Within hybrid DFT (HSE06), an O vacancy with Mg in place of Hf beside it near the interface of amorphous HfO2 on amorphous In2O3 (0.0 Å into the amorphous HfO2 from interface 1) (remark: one site in one model; a metastable level; involves a charge at which the stack's own anions bond to each other; this method missed its lab check) is found to have an ε(+2/+1) − E_VBM, a-In2O3 of 1.66 eV.